- the reaction Ir(acac)(CO)2* → Ir(CO)2* + acac* on Ir(211) precovered with 1.6 acac per nm², 1.82 nm² cell, acac: acetylacetonate: r²SCAN+rVV10//rev-vdW-DF2 (remark: the same calculation in rev-vdW-DF2 missed its lab check on clean surfaces' barriers; the layer rearranges into a higher form than its reference, and a lower one may exist; the layer has a lower arrangement that the search missed; the barrier may be too high, as the path starts above the reactants' lowest state; the search may have missed a lower arrangement of the layer) activation barrier relative to the adsorbed reactant 0.33 eV
- amorphous SiO2 with 4.1 F per nm², etch step (*O)2SiF2 + Cl(g) → (*O)SiClF2 + *O• (Cl• breaking the Si-O back bond, from the Si side; once the site has reacted with 1 HF), at a site where one Si atom starts bonded to F at 1.56, F at 1.57, O at 1.60, O at 1.60 Å, 1.45 nm² cell: transition-state theory on ωB97M-V//r²SCAN+rVV10 with a CCSD(T) cluster correction (remark: this method missed its lab check on barriers; one patch of a glass that a learned potential made; one site of one small amorphous model; semilocal DFT tends to lower or remove radicals' barriers; the surface is metastable, as it has a lower form) base-10 logarithm of the forward rate constant in s⁻¹ at 25 °C, with the adsorbed state as the initial state -18.5, base-10 logarithm of the forward rate constant in s⁻¹ at 250 °C, with the adsorbed state as the initial state -5.5, base-10 logarithm of the forward rate constant in s⁻¹ at 600 °C, with the adsorbed state as the initial state 1.4
- SiO₂ (nitrided) on SiC (4H polytype, (112̄0) plane), C atom (bonded to 1 C at 1.67 Å and 3 Si at 1.93 to 1.94 Å; bonded to the added C; 5.1 Å into the 4H-SiC from the interface) at C on Si's site (charge 0; 3.7 Å into the 4H-SiC from the interface) in a stack: PBEsol ΔSCF on HSE06 geometries (remark: atoms' shifts narrowly missed their lab check; one small model of the interface) EB(C 1s) − ⟨EB⟩(C 1s inside defect-free 4H-SiC) 0.71 eV, C 1s initial-state shift with respect to the average binding energy in the interior of the 4H-SiC without the defect 0.84 eV, C 1s final-state shift with respect to the mean line in the interior of pristine 4H-SiC -0.13 eV
- Ta substituting for Si at the (131) twin boundary in C54 TiSi2, 1.37 solute atoms per nm², with a the shortest axis and c the longest: r²SCAN min. Ta-Si interatomic distance, d_min 2.50 angstrom, min. Ta-Ti interatomic distance, d_min 2.76 angstrom, Bader charge qB of the Ta impurity 0.63 e, GB expansion along the plane normal, referenced to the clean GB 0.12 angstrom
- CH₃CH(CH₃)OH* dissociation to CH₃CH(CH₃)O* and H* on the Ru(0001) surface at a Cp precoverage of 1.9 nm⁻², slab cell with a surface area of 1.59 nm²: harmonic transition-state theory on rev-vdW-DF2 (remark: this method missed its lab check on clean surfaces' barriers; any barrier to entering the layer is left out; may be too fast, as any rise to the separated fragments isn't counted) log10 of the reactive sticking probability at 300 °C, assuming no blocking by the layer -1.0
- GaAs(110) + 11.8 H/nm² (adsorbed on the bare surface), reaction 1/2 H2(g) → H(surface), 1.35 nm² slab cell: r²SCAN+rVV10 (remark: this method missed its lab check on metals; a rebuilt layer, which a real surface needn't reach) average reaction energy from zero to this coverage -0.03 eV, incremental reaction energy, averaged from 8.9 per nm² up to this coverage 0.42 eV
- free monolayer of h-BN, one impact of a neutral 5 eV H atom, incident along the normal, aimed at a point 0.1 Å from the highest B atom, on a line that passes 0.10 Å from B at the top and 1.38 Å from N at the top, slab at 0 K, depths below the host's highest atom, negative above it: r²SCAN molecular dynamics (remark: one trajectory, not a mean) E_kin of the projectile at 12.7 fs 4.24 eV, E_kin of the projectile at 14.9 fs 4.31 eV
- hydroxylated monoclinic ZrO₂ (1̄11) facet with 4.5 μ-OH groups per nm², C atom (bonded to 3 H and Si; one of 3 alike) of intact adsorbed SiMe3(OMe), adsorbate coverage of 0.75 per nm²: HSE06 ΔSCF on r²SCAN+rVV10 geometries (remark: not checked against measurements; a bond of the surface opens) C 1s BE shift, ref. C bonded to 3 H and Si in gaseous SiMe3(OMe) -0.25 eV
- a 5-atom Ti cluster on bare GaN(10-10), unreacted with the surface: GGA-PBEsol (remark: the same calculation in r2SCAN+rVV10 missed its lab check; rests on an intact structure that is metastable against reacting with the surface) E_upright/heaped − E_flat 0.07 eV
- gaseous SiF2Cl2, name: dichlorodifluorosilane: G0W0@ωB97X-D3(BJ)//ωB97X-D3(BJ) negative of the energy of occupied level 1 relative to vacuum, counted from the highest, degenerate levels grouped 12.7 eV, negative of the energy of occupied level 2 relative to vacuum, counted from the highest, degenerate levels grouped 13.0 eV, negative of the energy of occupied level 3 relative to vacuum, counted from the highest, degenerate levels grouped 13.5 eV, negative of the energy of occupied level 4 relative to vacuum, counted from the highest, degenerate levels grouped 13.7 eV, negative of the energy of occupied level 5 relative to vacuum, counted from the highest, degenerate levels grouped 14.7 eV, negative of the energy of occupied level 6 relative to vacuum, counted from the highest, degenerate levels grouped 16.1 eV
- hydroxylated (0001) surface of α-Al₂O₃ with a bridging OH density of 15.3 nm⁻², O atom (in CH3AlClO3; bonded to O and C; accepting an H bond from O) of the adsorbed product of the step O-AlMeCl* + O3 → O-AlCl(CH2-OOOH)* (earlier: AlMe2Cl monomer binds at O-H and loses Me as CH4), adsorbate coverage of 0.73 per nm²: r²SCAN+rVV10 (remark: the product may have lower forms) interatomic distance between bonded O atoms 1.42 angstrom, O–C bond length 1.48 angstrom, H···A contact length of the accepted hydrogen bond (D = O) 1.85 angstrom, height h above the top non-H atom of the adsorbate-free slab 2.7 angstrom
- (001)-(2×1) surface of Ge, clean away from the reaction site, reaction SH* → S* + H* (decomposition of an adsorbed fragment; the group's H moves to a surface Ge atom that is bonded to its site, and its S atom bonds to a surface Ge atom that is two bonds from its site) at neighbouring atoms of two dimers in one row (Ge-SH and Ge-H), in-plane supercell area 2.56 nm²: rev-vdW-DF2//r²SCAN+rVV10 (remark: not checked against measurements) reaction energy into the product at the optimal site identified -0.02 eV
- amorphous InGaZnO4, O atom (bonded to 1 In, 1 Ga and 2 Zn; 3.12 Å from the defect) at an O vacancy (charge +2; the missing O was bonded to 1 In and 2 Zn; nearest metals Zn at 2.0 Å, In at 2.2 Å, Zn at 2.4 Å, Ga at 2.7 Å and Ga at 2.7 Å): r²SCAN (remark: not checked against measurements; a learned potential made the glass; without the cell's charged background, about 0.2 eV higher per unit of positive charge; with the core hole its sign may differ) O 1s BE shift (initial state only) vs. mean O BE of the defect-free film 0.76 eV, initial-state chemical shift of the O 1s XPS binding energy from the same atom's defect-free value 0.22 eV
- a free-standing (111) film of 6 cation layers cut from cubic (fluorite, Fm-3m) CeO2, 1×2 cell, bare, doped with 1 Hf for Ce per 102 Å² cell, dopants in the middle layers: LDA on r²SCAN+rVV10 geometries (remark: not checked against measurements) solution energy (taking up monoclinic HfO2 and giving off fluorite CeO2) 0.796 eV per Hf, absolute value of the change in the vacuum potential jump on dopant incorporation 0.00 eV
- amorphous In-Ga-Zn oxide (In:Ga:Zn = 3:1:2), O atom (bonded to 2 In and 1 Zn; 2.75 Å from the defect) at interstitial H (charge -1; as H on metal; nearest metals Zn at 1.7 Å, In at 1.8 Å, In at 2.8 Å, In at 2.8 Å and Ga at 3.4 Å): r²SCAN (remark: such values missed their lab check; a learned potential made the glass; usually not the lowest form at this charge) ¹⁷O C_Q 4.39 MHz, EFG asymmetry parameter η 0.36
- (001)-oriented polar orthorhombic Hf₀.₅Zr₀.₅O₂ (space group Pca2_1) between short-circuited tantalum-terminated TaN(111) electrodes, single-domain ordered alloy with 8 cation layers, abrupt contacts to rock-salt TaN strained to the film's lattice, zero of polarization at cubic fluorite, polarized away from the top contact, where 1/2 H is added per outermost cation: r²SCAN+rVV10 (remark: not checked against measurements; an electrode reconstructed in the reference capacitor) change in electron barrier height at the top interface relative to the stoichiometric interface -0.11 eV
- Co [Fm-3m], C-H pair (interstitial C and interstitial H), 108-site supercell, 4.98 Å apart, sharing no host neighbours, C beside 6 Co, H beside 6 Co: r²SCAN change in total relaxation volume on association of the two defects 0.0 Å3, max. displacement of a matrix atom 0.11 angstrom, net Bader charge of carbon -0.95 e, closest C-Co contact 1.86 angstrom, net Bader charge of hydrogen -0.33 e, closest H-Co contact 1.79 angstrom
- hafnon (hafnium silicate), (Si(Hf)–N(O)) defect complex, charge state +1: r²SCAN (remark: such values missed their lab check; the frozen core may make Si's shifts 10 to 20% too large) initial-state chemical shift of the silicon 2p binding energy for one atom 1.4 Å from the centre of the defect, referenced to the perfect lattice 2.44 eV, initial-state chemical shift of the silicon 2p binding energy for one atom 2.2 Å from the centre of the defect, referenced to the perfect lattice 0.40 eV, initial-state chemical shift of the silicon 2p binding energy for one atom 3.0 Å from the centre of the defect, referenced to the perfect lattice 0.20 eV, initial-state chemical shift of the silicon 2p binding energy for one atom 3.5 Å from the centre of the defect, referenced to the perfect lattice 0.75 eV
- indium zinc oxide (amorphous, 1 In per 1 Zn), O atom (bonded to 2 In and 2 Zn; 2.84 Å from the defect) at an O vacancy holding one H (charge -1; as H on metal; the missing O was bonded to 1 In and 2 Zn; nearest metals Zn at 1.7 Å, Zn at 1.9 Å, In at 2.1 Å, Zn at 3.3 Å and Zn at 3.5 Å): r²SCAN (remark: not checked against measurements; a learned potential made the glass; it may ionize in a larger cell; metals trap two of the electrons, and in HSE06 such forms are almost never as stable as charge +1; without the cell's charged background, about 0.2 eV higher per unit of positive charge; with the core hole its sign may differ) O 1s BE shift (initial state only) vs. mean O BE of the defect-free film 0.40 eV, initial-state chemical shift of the O 1s XPS binding energy from the same atom's defect-free value 0.01 eV
- monoclinic HfO2 [P21/c], vanadium (V, which isn't a vacancy) on Hf's site, charge +2, spin 1/2, about C1 symmetry, nucleus: Hf with 7 O at 2.02 to 2.21 Å, 2.19 Å from the atom with the most spin: DD-PBE0 on HSE06 geometries (remark: hardly checked against measurements for such a metal; a lower, rearranged state exists; the isotropic part lacks core polarization) isotropic hyperfine coupling constant of ¹⁷⁷Hf -15.6 MHz, ¹⁷⁷Hf anisotropic hyperfine parameter b (A∥ = a + 2b) -0.64 MHz
- gaseous AsBr3, name: arsenic tribromide: G0W0@ωB97X-D3(BJ)//ωB97X-D3(BJ) (remark: not checked against measurements) negative of the energy of occupied level 7 relative to vacuum, counted from the highest, degenerate levels grouped 24.4 eV, negative of the energy of occupied level 8 relative to vacuum, counted from the highest, degenerate levels grouped 25.7 eV
- gaseous SiCl3(hfac), name: trichloro(hexafluoroacetylacetonato)silane: G0W0@ωB97X-D3(BJ)//ωB97X-D3(BJ) (remark: not checked against measurements) negative of the energy of occupied level 23 relative to vacuum, counted from the highest, degenerate levels grouped 20.8 eV, negative of the energy of occupied level 24 relative to vacuum, counted from the highest, degenerate levels grouped 20.9 eV, negative of the energy of occupied level 25 relative to vacuum, counted from the highest, degenerate levels grouped 21.6 eV, negative of the energy of occupied level 26 relative to vacuum, counted from the highest, degenerate levels grouped 22.7 eV, negative of the energy of occupied level 27 relative to vacuum, counted from the highest, degenerate levels grouped 24.3 eV, negative of the energy of occupied level 28 relative to vacuum, counted from the highest, degenerate levels grouped 25.2 eV
- gas-phase ion-pair formation e⁻ + triaz → (CH3)2CHNNN⁻ + iPr⁺ + e⁻, parent molecule: the neutral radical of the 1,3-diisopropyltriazenido ligand: CCSD(T)//ωB97X-D3(BJ) (remark: not checked against measurements) thermochemical onset at 0 K 8.01 eV
- the aqueous cleavage of the Si-C bond of SiF3-CH=CH2 (a cluster model of a low-k film, as made or after a plasma) by OH⁻, 3 further explicit waters, etchant at 1 mol/L, associative path: DLPNO-CCSD(T)/CBS//B3LYP-D4 plus ωB97M-V/SMD solvation (remark: this method missed its lab check; the change with temperature is unreliable) log10 of the per-bond transition state theory rate in s⁻¹ at 80 °C in 1 M etchant -7.8